Simulation summary

Sc6TeO12 [R-3] | r²SCAN | F$_{vib}$(50 K) 72 meV per atom | F$_{vib}$(100 K) 71 meV per atom | F$_{vib}$(200 K) 65 meV per atom | F$_{vib}$(298 K) 51 meV per atom | F$_{vib}$(600 K) -24 meV per atom | F$_{vib}$(1000 K) -180 meV per atom
Ca$_2$Sb [I4/mmm] | r2SCAN+rVV10 | F$_{vib}$(50 K) 24 meV per atom | F$_{vib}$(100 K) 19 meV per atom | F$_{vib}$(200 K) -4 meV per atom | F$_{vib}$(298 K) -39 meV per atom | F$_{vib}$(600 K) -188 meV per atom | F$_{vib}$(1000 K) -447 meV per atom